Task: estimate the one-shot HSE06 on r2SCAN+rVV10 orbitals and geometries result for a free-standing (111) slab of monoclinic (P21/c) HfO2 with 5 cation layers (with 2 × (O replaced by NH) on each face per 49 Å² cell) (remark: not checked against measurements; sensitive to the arrangement of H; the k-mesh can miss a band edge).
Answer: electron affinity E_vac − E_C (bulk E_C, avg. of both faces) 1.32 eV

Q: What does one-shot HSE06 on r2SCAN+rVV10 orbitals and geometries give for a t-Hf0.5Zr0.5O2 (112) slab in vacuum (P42/nmc, 16 cation layers) (indexed on a 3.6 × 3.6 × 5.2 Å cell, Hf and Zr in alternate planes, bare) (remark: not checked against measurements; it may have no barrier to the lower form; only metastable; the k-mesh can miss a band edge)?
A: The electron affinity E_vac − E_C (bulk E_C, avg. of both faces) is 1.92 eV.

Q: What does r2SCAN+rVV10 give for a free-standing (001) film of 4 cation layers cut from tetragonal (P42/nmc) ZrO2 (indexed on a 3.6 × 3.6 × 5.2 Å cell, bare) (remark: not checked against measurements; the k-mesh can miss a band edge)?
A: The electron affinity E_vac − E_C (bulk E_C, avg. of both faces) is 3.41 eV.

Q: What does r2SCAN+rVV10 give for an unsupported (101) slab of rutile GeO2 (space group P42/mnm) containing 6 cation layers (2×1 cell, with 1 H2O taken up on each face per 46 Å² cell) (remark: not checked against measurements; sensitive to the arrangement of H; the k-mesh can miss a band edge)?
A: The electron affinity E_vac − E_C (bulk E_C, avg. of both faces) is 5.39 eV.

Task: estimate the r2SCAN+rVV10 result for a free-standing β-Ga2O3 (-201) slab (C2/m phase) with 6 cation layers (indexed on a 12.2 × 3.0 × 5.8 Å cell, at +2% biaxial strain, bare) (remark: not checked against measurements; the k-mesh can miss a band edge).
Answer: electron affinity E_vac − E_C (bulk E_C, avg. of both faces) 5.46 eV

Task: estimate the one-shot HSE06 on r2SCAN+rVV10 orbitals and geometries result for a free-standing (110) film of 4 cation layers cut from rutile (P42/mnm) TiO2 (2×1 cell, with 5 H2O taken up on each face per 38 Å² cell) (remark: not checked against measurements; some molecules are loosely bound and turn easily; sensitive to the arrangement of H; one-shot gaps come out too wide in this compound; the k-mesh can miss a band edge).
Answer: electron affinity E_vac − E_C (bulk E_C, avg. of both faces) 3.51 eV

Task: estimate the one-shot HSE06 on r2SCAN+rVV10 orbitals and geometries result for a free-standing (11-20) film of 10 cation layers cut from wurtzite (P63mc) GaN (at +2% biaxial strain, bare) (remark: not checked against measurements; the k-mesh can miss a band edge).
Answer: electron affinity E_vac − E_C (bulk E_C, avg. of both faces) 3.76 eV

Q: What does r2SCAN+rVV10 give for an isolated AlN(0001) slab of 10 cation planes built from the P6_3mc wurtzite phase (2×2 cell, with 3 × (F⁻ added on the positive face and H⁺ added on the negative face) per 33 Å² cell) (remark: not checked against measurements; sensitive to the arrangement of H; the k-mesh can miss a band edge)?
A: The bulk-referenced electron affinity (positive polarization face) is 5.29 eV and the electron affinity (EA) based on the bulk conduction band edge, on the face with negative polarisation charge is -1.22 eV.

Q: What does r2SCAN+rVV10 give for a free-standing (010) film of 9 cation layers cut from θ (C2/m) Al2O3 (indexed on a 11.8 × 2.9 × 5.6 Å cell, bare) (remark: not checked against measurements; the k-mesh can miss a band edge)?
A: The electron affinity E_vac − E_C (bulk E_C, avg. of both faces) is 2.00 eV.